{"compound": "fluorite CaF₂", "system": "interstitial H neighboring a F self-interstitial (Hᵢ–Fᵢ), charge 0, C3v symmetry, atom: the defect's H, with 1 F and 3 Ca as neighbours", "method": "r²SCAN", "d(H···F) to the closest acceptor that F–H points towards [Å]": 1.33, "fluorine–fluorine distance from the donor to the closest acceptor that its F–H bond points towards [Å]": 2.32, "donor–hydrogen–acceptor angle for F–H and the nearest acceptor it faces (F) [°]": 179}